{"formula": "α-cristobalite SiO2(101) with 4.9 single silanols per nm²", "case": "band of the bend of OH bonded to Hf and Si (the lower in wavenumber of 2 such; one mode per cell) at the reacting site before the step Hf-O-H* + GaMe3 → Hf-O-GaMe2* + CH4 (earlier: HfCl4 binds at O-H and loses Cl as HCl, then H2O replaces the grafted group's Cl with OH, releasing HCl (three times)), 1.6 nm² cell", "xc": "rev-vdW-DF2", "remark": "such values missed their lab check in r2SCAN+rVV10; less sure, as it couples to atoms that were held", "harm. freq. [cm^-1]": 499}